Task: estimate the r²SCAN result for Ta3TiV2C6 (space group P3m1).
Answer: E_f -0.72 eV atom⁻¹